sapphire (Al2O3), C_O–N_O center, q = +1, S = 1, approximate C1 symmetry by HSE06 hybrid DFT (remark: the ground state is unsure) → net spin on all the Al atoms 0.31 electrons, net spin on all the C atoms 1.03 electrons, net spin on all the N atoms 0.37 electrons, net spin on all the O atoms 0.28 electrons